First-principles data

- K2PbCr2O8 in R-3m, electrons: HSE06 with spin–orbit coupling Seebeck coefficient at 900 K (doping 1e+18 per cm³) -710 μV/K, Seebeck coefficient at 900 K (doping 1e+19 per cm³) -511 μV/K, Seebeck coefficient at 900 K (doping 1e+20 per cm³) -313 μV/K, Seebeck coefficient at 900 K (doping 1e+21 per cm³) -126 μV/K